Calculations on the (11$\bar{3}$) surface plane of CaLaFeSnO$_{6}$ (space group No. 7) with r2SCAN yield a surface energy of 1.2 J/m2.
Calculations on the (0001) surface of BaAgZn (space group P63/mmc) with r2SCAN yield a surface energy of 0.6 J/m2.
With r2SCAN+rVV10, we obtain for kesterite-type ZnAg2GeS4(121) a surface energy of 0.6 J/m2.
With r2SCAN, we obtain for the (21$\bar{3}$1) surface plane of Mg$_{2}$Ni$_{3}$Si Laves phase (non-spin-polarized) a surface energy of 2.0 J/m2.
Calculations on the (331) surface plane of ordered Mg$_{0.25}$Cd$_{0.75}$Se (space group No. 215) with r2SCAN yield a surface energy of 0.5 J/m2.
Calculations on the (331) surface plane of Y$_{8}$Ni$_{8}$CuBi$_{7}$ (space group No. 216) (non-spin-polarized) with r2SCAN yield a surface energy of 1.2 J/m2.
Calculations on the (100) surface of Ag3SnTe3 (space group P21/c) with r2SCAN yield a surface energy of 0.1 J/m2.
Calculations on the (11$\bar{2}$0) surface plane of hcp Tl with r2SCAN+rVV10 yield a surface energy of 0.5 J/m2. In experiments on Tl (phase not stated), the mean surface energy is 0.562 J/m² (525 to 559 K).
Calculations on the (211) surface of chalcopyrite AgAlSe2 (space group I-42d) with r2SCAN yield a surface energy of 0.5 J/m2.
Calculations on the (001) surface plane of Sc$_{5}$ZrCo$_{4}$ (space group No. 123) with r2SCAN yield a surface energy of 1.4 J/m2.
With r2SCAN+rVV10, we obtain for the (010) surface plane of Sr$_{2}$Al$_{2}$O$_{5}$ (space group No. 46) a surface energy of 1.6 J/m2.
With r2SCAN+rVV10, we obtain for the (0001) surface plane of Zr$_{3}$Ti$_{2}$Ga$_{3}$ (space group No. 193) a surface energy of 2.0 J/m2.
Calculations on the (112) surface plane of Cu$_{2}$BeSnTe$_{4}$ (space group No. 121) with r2SCAN+rVV10 yield a surface energy of 0.5 J/m2.
Calculations on the (0001) surface plane of TaSeS (space group No. 156) with r2SCAN+rVV10 yield a surface energy of 0.2 J/m2.
With r2SCAN, we obtain for the (100) surface of Zr2Be2Pb (space group P4/mbm) a surface energy of 1.8 J/m2.
With r2SCAN, we obtain for the (100) surface plane of LiInSi$_{2}$O$_{6}$ pyroxene a surface energy of 1.2 J/m2.
Calculations on the (001) surface of Hf4TaRu5 (space group P4/mmm) with r2SCAN yield a surface energy of 2.7 J/m2.
Calculations on the (13$\bar{1}$) surface plane of W$_{3}$Al$_{2}$Si$_{4}$ (space group No. 5) with r2SCAN yield a surface energy of 2.2 J/m2.
Calculations on the (11$\bar{2}$2) surface plane of Laves phase Ti$_{2}$Ni$_{3}$Si (non-spin-polarized) with PBEsol yield a surface energy of 2.5 J/m2.
Calculations on the (11$\bar{2}$0) surface plane of SrAl$_{2}$Sb$_{2}$O$_{7}$ (space group No. 155) with r2SCAN yield a surface energy of 0.8 J/m2.
Calculations on the (11-1) surface of HfZr4N (space group C2/c) with r2SCAN yield a surface energy of 2.0 J/m2.
Calculations on the (11-24) surface of SrAuP (space group P63/mmc) with r2SCAN yield a surface energy of 0.7 J/m2.
Calculations on the (311) surface of CdV2O4 (space group Fd-3m) with r2SCAN yield a surface energy of 1.3 J/m2.
Calculations on the (001) surface plane of ThCr$_{2}$Ge$_{2}$C (space group No. 123) with r2SCAN yield a surface energy of 1.4 J/m2.